* Ti10O13N3 [Cm]: r2SCAN, from the Fermi surface mean plasma frequency 2.55 eV
* Cu3Sn [No. 221]: r2SCAN+rVV10, from the Fermi surface mean plasma frequency 8.42 eV